orthorhombic BaSrPt$_{2}$O$_{6}$ in Amm2; TASK; hole mass (harmonic mean over directions): 1.880 m_e
rhombohedral As$_{2}$S$_{2}$Se in R$\bar{3}$m; SG4; hole mass (harmonic mean over directions): 0.566 m_e
orthorhombic NaLi$_{5}$H$_{4}$At$_{2}$ in C222; EV93; hole mass (harmonic mean over directions): 0.856 m_e
monoclinic As$_{3}$PS$_{6}$ in Pm; r²SCAN+D3(BJ); hole mass (harmonic mean over directions): 0.564 m_e
trigonal Mg$_{3}$Cd$_{2}$HgS$_{6}$ in P3m1; DFT (r2SCAN); hole mass (harmonic mean over directions): 0.510 m_e
cubic NaBaHgSb in F$\bar{4}$3m; r²SCAN+rVV10; hole mass (harmonic mean over directions): 0.947 m_e
monoclinic Ag$_{2}$CaSiSSe$_{3}$ in Cm; BEEF-vdW (remark: doubtful); hole mass (harmonic mean over directions): 0.760 m_e
rhombohedral B$_{2}$Al$_{3}$P$_{2}$As$_{3}$ in R3m; DFT (r2SCAN); hole mass (harmonic mean over directions): 0.297 m_e
half-Heusler ZrNiGe in F-43m; DFT (PBEsol); hole mass (harmonic mean over directions): 0.597 m_e; shear modulus (Hill average): 86.36 GPa; Young's modulus (Hill average): 217.9 GPa; elastic constant C11: 268.9 GPa; elastic constant C12: 93.77 GPa
Mg2SnGeAs3P in P1; mBJ; hole mass (harmonic mean over directions): 0.311 m_e
PbLaLiSeTe2 in Cmcm; DFT (PBEsol); hole mass (harmonic mean over directions): 0.652 m_e
KCuS in Cmcm; WC; hole mass (harmonic mean over directions): 0.288 m_e